First-principles data

Compound & Case & Functional & Remark & Result \\
\hline
amorphous InGaZnO4 (cooled at 3 K/ps) & 18 non-hydroxyl O atoms (those within 4 Å of the defect) at an O vacancy holding two H (charge +2; as one H on metal and a hydroxyl; the missing O was bonded to 1 In, 1 Ga and 2 Zn; nearest metals Ga at 1.9 Å, Zn at 2.1 Å, Zn at 2.5 Å, In at 2.6 Å and Ga at 3.5 Å) & r2SCAN & not checked against measurements; a learned potential made the glass; includes a lasting rearrangement of the glass; without the cell's charged background, about 0.2 eV higher per unit of positive charge & initial-state contribution to the mean oxygen 1s binding-energy shift from the same atoms in the absence of the defect 0.16 eV \\
pristine RuAl(110) & surface Al atom (bonded to 6 Ru and 4 Al, and to Ru of the adsorbate; level with the adsorbate-free surface's top heavy atom; one of 2 alike) beside intact adsorbed (2,4-dimethylpentadienyl)(ethylcyclopentadienyl)ruthenium, at a coverage of 1.00/nm² & r2SCAN on r2SCAN+rVV10 geometries & partly dissociated, with a bond stretched by over 18% & initial-state Bader charge of Al (no core hole) 1.81 e; atoms-in-molecules (AIM) charge on Al with the core vacancy present and its charge counted 0.34 e \\
an isolated pair of neutral Fe and Kr atoms & lowest electronic state found, spin-unrestricted & scalar-relativistic Hartree-Fock & unlike r2SCAN's & net unpaired electron count at an internuclear distance of 0.35 Å 4; net unpaired electron count at an internuclear distance of 0.5 Å 2; net unpaired electron count at an internuclear distance of 1.3 Å 4; net unpaired electron count at an internuclear distance of 1.4 Å 4; net unpaired electron count at an internuclear distance of 1.5 Å 4; net unpaired electron count at an internuclear distance of 1.6 Å 4 \\
dimer-reconstructed Si(100)-(2×1) surface with each dimer atom capped by one H & etch step H2O2(g) → H2O (near the surface, with no covalent bond to it) + O (on its neighbour Si and the site's own Si), with the surface's Si-Si (the named bond) parted (the first reaction of H2O2 near the Si-Si back bond of (*Si)2Si(OH)2; once the site has reacted with 1 H2O), surface unit cell of 1.18 nm² & RPBE//r2SCAN+rVV10 & not checked against measurements & E$_{ads}$ of the reactant prior to reaction (more negative = stronger binding) -0.17 eV; reaction energy ΔE$_r$ from the isolated reactants to the product -4.73 eV \\
gas-phase dissociative electron attachment e⁻ + InMe3(C2H4) → InMe3⁻ + C2H4 & - & B2GP-PLYP-D3(BJ)//ωB97X-D3(BJ) & not checked against measurements & E$_{th}$ (thermochemical, 0 K) 0.09 eV \\
antiparallel bilayer of HfSe2 on GaSe sliding from AbbA BaC to AbbA CbA stacking & stacking sequence read from the bottom up, capital letters denote anions, lattice-matched by strain & LDA & not checked against measurements & unit cell length a 3.691 Å; change in the electrostatic potential discontinuity, top-side minus bottom-side vacuum -57.9 mV; half the magnitude of the change in 2D out-of-plane polarization on switching 0.256 pC/m; sliding barrier (out of AbbA CbA stacking) 29.32 meV per unit cell; sliding barrier per area (out of AbbA CbA stacking) 2.485 meV/Å²; sliding barrier (out of AbbA BaC stacking) 5.27 meV per unit cell \\
the aqueous cleavage of the Si-N bond of Si(NH2)3-N(CH3)SiH3 (a cluster model of SiCN) by acid hydrolysis with H3O⁺ & 3 further explicit waters, etchant at 1 mol/L, associative path & B3LYP-D4/C-PCM & this method missed its lab check; probably overstates the barrier, as another protonated group would leave first; ωB97M-V's Si-N barriers are far below those from measured etch rates & Gibbs free energy at 25 °C of the upper point relative to the lower point (points taken from the ωB97M-V barrier) 76.6 kJ/mol \\
Ru(CO)5 adsorbed on Ru/Si-terminated CsCl-type RuSi(110) & - & optB88-vdW//rev-vdW-DF2 & the same calculation in rev-vdW-DF2 missed its lab check on binding energies & G$_{ads}$ (harmonic), 10 Pa, 200 °C -0.60 eV; G$_{ads}$ (harmonic), 10 Pa, 300 °C -0.31 eV; G$_{ads}$ (harmonic), 10 Pa, 400 °C -0.03 eV \\